formula; system; theory; remark; E_f + Em (lowest formation energy, long-range migration barrier), q = +1 [eV]
low-density a-InGaZnO4 (5.53 g/cm³) with interstitial H; 168-atom sample no. 4, Fermi level at the conduction band minimum, against ½H2; DD-PBE0; "a learned potential made the glass; the activation energy is too high, to judge by measurements; corrected for the glass's own relaxation"; 0.77